Calculated properties

Pb$_{8}$Se$_{3}$S$_{3}$Te$_{2}$ [#22] was studied in r2SCAN, where its atomic volume equals 29.9 A^3/atom.